Compound; Case; Theory; Result
reactant-side complex (gas-phase ligand exchange, SiBr2(CH3)2 + Al(CH3)3 → SiBr(CH3)3 + Al(CH3)2Br); calculated as a singlet; ωB97X-D3(BJ); "Si-Br distance (bond that the reaction breaks) 2.25 Å; Si-Br Mayer bond order (bond that the reaction breaks) 0.99; Al-C distance (bond that the reaction breaks) 1.97 Å; Al-C Mayer bond order (bond that the reaction breaks) 1.03; Si-C distance (bond that the reaction forms) 3.92 Å; Si-C Mayer bond order (bond that the reaction forms) 0.00"
the intermediate in the aqueous cleavage of the Si-Br bond of Si(SiH3)3-Br (a cluster model of silicon after a halogen's etch) by water; "6 further explicit waters, in pure water, associative path; at this point: adduct"; B3LYP-D4/C-PCM; "Si-Br distance (bond to the leaving group) 2.900 Å; Si-O distance (new bond) 1.823 Å; angle between the new bond and the bond to the leaving group 178 degrees"
MoBr4 + SiCl4 → MoBr3Cl + SiBrCl3 TS (ligand exchange, gas phase); along the triplet reaction path; ωB97X-D3(BJ); "Si-Br distance (forming bond) 2.50 Å; Si-Br Mayer bond order (forming bond) 0.67"